DFT results

compound; space group; functional; elastic constant (C11) [GPa]; elastic constant (C12) [GPa]; elastic constant (C13) [GPa]; elastic constant (C33) [GPa]; elastic constant (C44) [GPa]; elastic constant (C66) [GPa]
intermetallic BaRhZn2Ga; P4/mmm; r²SCAN; 177; 14.6; 13.5; 209; 14.9; 18.6